## Si–Si bond rupture on H₂O attack in aqueous medium (silicon represented by the cluster SiF<sub>3</sub>–SiH<sub>2</sub>OH), pure water, 3 explicit water molecules added, via the associative pathway
ωB97M-V/SMD//B3LYP-D4 results
remark: this method missed its lab check
electronic energy of the product complex relative to the isolated reactants: -163.3 kJ mol⁻¹

## Si-N cleavage by F⁻(aq) + NH<sub>4</sub>⁺(aq) in Si(NH<sub>2</sub>)(OH)<sub>2</sub>-NH<sub>2</sub> (SiN cluster model), 3 additional explicit water molecules, 1 M preassociated etchant, associative pathway
ωB97M-V/SMD//B3LYP-D4 results
remark: this method missed its lab check
electronic energy of the product complex relative to the isolated reactants: -120.4 kJ mol⁻¹

## aqueous cleavage of the Ge-O bond of Ge(GeH3)(OH)2-OGeH3 (a cluster model of germanium's native oxide) by H2O2 (keeping its O-O bond), plus 3 explicit H2O, etchant conc. 1 M, proceeding associatively
ωB97M-V/SMD//B3LYP-D4 results
remark: this method missed its lab check
electronic energy of the product complex relative to the isolated reactants: -30.4 kJ mol⁻¹